DFT results

| crystal | symmetry | case | theory | remark | formation energy E_f [eV] |
|---|---|---|---|---|---|
| CdRaSbF | P4/nmm, tetragonal | neutral radium antisite on the cadmium site, 32-atom cell, from the pure elements | HSE06 | doubtful: it includes the strain energy of another functional's geometry | 1.1 |